Calculated properties

## fluorinated wurtzite ZnO(10-10), with 11.9 F per nm², ligand transfer F* + CH3COOH → CH3COO* + HF, which hands CH3COO to a top Zn atom (originally bonded to 4 F and 1 O), 1.34 nm² cell
r²SCAN+rVV10 results
remark: the surface is metastable, as it has a lower form
ZPE(TS) − ZPE(adsorbed state): -0.03 eV
zero-point vibrational energy correction to the TS energy, with separated reactants as the zero of energy: 0.00 eV
zero-point energy change upon adsorption prior to reaction: 0.03 eV
ΔZPE of reaction (separated reactants → separated products): -0.08 eV

## a-Si3N4 (NH2 areal density = 4.3 nm⁻², NH areal density = 4.3 nm⁻²), etch step (*N)2SiF2 + HF(g) → (*N)SiF3 + *NH (HF breaking the Si-N back bond; once the site has reacted with 1 HF), at the Si that starts bonded to F at 1.59, F at 1.61, N at 1.73 and N at 1.75 Å, whose 1.73 Å bond breaks, 1.16 nm² cell
r²SCAN+rVV10 results
remark: a proton is already shared or passed in the adsorbed state; one patch of a glass that a learned potential made; one site of one small amorphous model; the surface is metastable, as it has a lower form
ΔE_ZPE, adsorbed reactant to TS: -0.02 eV
zero-point energy term in the adsorption energy of the pre-reaction complex: 0.06 eV

## α-cristobalite SiO2(101) with 4.9 single silanols per nm², reaction O-Si(SiCl3)Cl(OH)* + H2O → O-Si(SiCl3)(OH)2* + HCl (co-reactant's ligand exchange; following O-H* + Si2Cl6 → O-Si(SiCl3)Cl2* + HCl and then O-Si(SiCl3)Cl2* + H2O → O-Si(SiCl3)Cl(OH)* + HCl; the grafted Si is bonded to one O of the surface; SiCl3 = trichlorosilyl), 1.63 nm² cell
r²SCAN+rVV10 results
change in zero-point energy from the adsorbed initial state to the transition state: -0.07 eV
ZPE(TS) − ZPE(separated reactants): 0.04 eV
ZPE(adsorbed pre-reaction complex) − ZPE(separated reactants): 0.11 eV
ΔZPE (separated reactants → separated products): -0.04 eV

## NiO(100) at zero adsorbate coverage, etch step COF2(g) → COF (on 1 Ni and 1 O) + F (on 2 Ni), with the surface's Ni-O parted (COF2 breaking its C-F bond), 1.38 nm² cell
r²SCAN+rVV10 results
remark: no Hubbard U; the path starts from an adduct; the saddle covers only a later part of the step; the saddle covers only part of the step; the saddle may be that of another motion
ZPE(TS) − ZPE(adsorbed state): 0.00 eV

## stepped 4H-SiC(000-1) surface with bilayer steps, H-terminated except at the reaction site, reaction SiF4(g) → SiF3* + F* (dissociative adsorption; SiF3 goes to the Si atom and F to the C atom) at an atom of a step's edge and the lower terrace's nearest (bare Si and bare C), 2.62 nm² cell
r²SCAN+rVV10 results
change in activation energy on including ZPE, with the adsorbed state as the initial state: -0.05 eV
ZPE correction to the apparent activation barrier, measured from the separated reactants: -0.04 eV
ZPE shift of the initial-state adsorption energy (before reaction): 0.01 eV
zero-point vibrational energy (ZPVE) correction to the reaction energy of the product relative to the separated reactants: 0.03 eV

## otherwise H-covered Ge(001)-2×1, reaction Si3H8(g) → Si2H5* + SiH3* (dissociative adsorption; Si2H5 goes to the Ge atom and SiH3 to the Sn atom) at neighbouring atoms of two dimers in one row (bare Ge and bare Sn), 2.56 nm² cell
r²SCAN+rVV10 results
change in activation energy on including ZPE, with the adsorbed state as the initial state: 0.01 eV
ZPE correction to the apparent activation barrier, measured from the separated reactants: 0.02 eV
ZPE shift of the initial-state adsorption energy (before reaction): 0.01 eV
zero-point vibrational energy (ZPVE) correction to the reaction energy of the product relative to the separated reactants: 0.05 eV

## bare Co(0001), reaction F* + SiMe3* → SiMe3F (ligand's removal by a reducing agent's fragment; following SiMe3F → SiMe3* + F*; the grafted Si is bonded to three Co of the surface), 0.84 nm² cell
r²SCAN+rVV10 results
ZPE correction to the barrier: -0.03 eV
ZPE(separated products) − ZPE(initial state): 0.02 eV

## bare GaP(110), etch step *GaBr + HBr(g) → *GaBr-Br + H (on 1 P), where Br is shared with Ga (HBr splitting its H-Br bond; once the site has reacted with 1 HBr), 1.25 nm² cell
r²SCAN+rVV10 results
remark: the saddle covers only a later part of the step
zero-point energy correction to the activation barrier, measured from the initial state of the path: 0.00 eV
zero-point vibrational energy correction to the TS energy, with separated reactants as the zero of energy: 0.08 eV

## Ge(100)-(2×1) with H-Ge-Ge-H surface dimers, reaction Ge-H* + SiH2(NEt2)2 → Ge-NEt2* + SiH3(NEt2) (ligand's swap with surface hydrogen), 1.28 nm² cell
r²SCAN+rVV10 results
change in activation energy on including ZPE, with the adsorbed state as the initial state: -0.01 eV
ZPE correction to the apparent activation barrier, measured from the separated reactants: 0.00 eV
ZPE shift of the initial-state adsorption energy (before reaction): 0.00 eV
ΔZPE of reaction (separated reactants → separated products): -0.02 eV

## H-covered AlN(000-1), reaction GeH4(g) + H* → GeH3* + H2(g) (exchange with a surface group; the molecule's Ge atom gives one of its own H atoms to the leaving group, and takes the surface's) at a surface N atom, H on three top atoms in four, 1.00 nm² cell
r²SCAN+rVV10 results
zero-point correction to the activation barrier (from an intermediate): -0.14 eV
ZPE(TS) − ZPE(separated reactants): -0.21 eV
ZPE(adsorbed pre-reaction complex) − ZPE(separated reactants): 0.03 eV
ΔZPE (separated reactants → separated products): -0.18 eV

## Si(110), with one H on each top Si atom, etch step (*Si)Si(OH)3 + H2O2(g) → *Si(OH) + Si(OH)4(g) (H2O2 breaking the last Si-Si back bond; once the site has reacted with 2 H2O), 1.25 nm² cell
r²SCAN+rVV10 results
ΔE_ZPE, adsorbed reactant to TS: -0.03 eV
change in zero-point energy from the separated reactants to the transition state: 0.04 eV
zero-point energy term in the adsorption energy of the pre-reaction complex: 0.08 eV

## H-covered InN(0001)-2×2 with N adatoms, reaction SiH4(g) + H* → SiH3* + H2(g) (exchange with a surface group; the molecule's Si atom gives one of its own H atoms to the leaving group, and takes the surface's) at a surface N adatom, 1.30 nm² cell
r²SCAN+rVV10 results
ZPE contribution to the barrier height from an intermediate: -0.23 eV
ZPE correction to the apparent activation barrier, measured from the separated reactants: -0.24 eV
ZPE shift of the initial-state adsorption energy (before reaction): 0.03 eV
ΔZPE of reaction (separated reactants → separated products): -0.16 eV

## bare germanium (001) wafer surface, 2×1 reconstructed, reaction Si2H6(g) → Si2H5* + H* (dissociative adsorption; Si2H5 goes to the Ge atom and H to the B atom) at the two atoms of one dimer (bare Ge and bare B), 2.56 nm² cell
r²SCAN+rVV10 results
change in activation energy on including ZPE, with the adsorbed state as the initial state: -0.04 eV
ZPE correction to the apparent activation barrier, measured from the separated reactants: -0.02 eV
ZPE shift of the initial-state adsorption energy (before reaction): 0.02 eV

## Si0.5Ge0.5(100)-(2×1), with one F on each dimer atom, etch step F2(g) → F (on a further Si) + F (on the site's own Si), with the surface's Ge-Si and Si-Ge parted (the first reaction of F2 near the Si-Si back bond of (*Ge)(*Si)SiF2; once the site has reacted with 1 F2), at a site with one Si that starts bonded to F at 1.59, F at 1.59, Si at 2.34 and Ge at 2.38 Å, 1.22 nm² cell
r²SCAN+rVV10 results
remark: one random arrangement of the alloy; the saddle may be that of another motion
ΔE_ZPE, adsorbed reactant to TS: -0.01 eV
change in zero-point energy from the separated reactants to the transition state: 0.01 eV

## fluorinated α-Al2O3(0001), θ(F) = 10.2 nm⁻², ligand transfer F* + SiCl4 → Cl* + SiFCl3, which hands Cl to a top Al atom (originally bonded to 2 O and 2 F; already with 1 Cl in place of as many F), 1.37 nm² cell
r²SCAN+rVV10 results
remark: the starting surface has a lower form
ZPE(TS) − ZPE(adsorbed state): -0.01 eV
zero-point vibrational energy correction to the TS energy, with separated reactants as the zero of energy: 0.01 eV
zero-point energy change upon adsorption prior to reaction: 0.02 eV

## InP(100) 2×2 reconstruction with one H per surface P dimer, etch step *In + *PH + HF(g) + HF(g) → *In-F + *PH-H + HF(g) (HF splitting its H-F bond over In and PH, with a second HF as the proton's relay), 1.39 nm² cell
r²SCAN+rVV10 results
remark: the relay never takes the proton
ZPE(TS) − ZPE(adsorbed state): -0.08 eV
zero-point vibrational energy correction to the TS energy, with separated reactants as the zero of energy: 0.04 eV